Simulation summary

Q: What does r2SCAN meta-GGA give for LiCuS (No. 216)?
A: The CBM effective mass is 0.24 mₑ.

Task: estimate the MS0 result for Ca2ScTaO6 (No. 148).
Answer: CBM effective mass 0.83 mₑ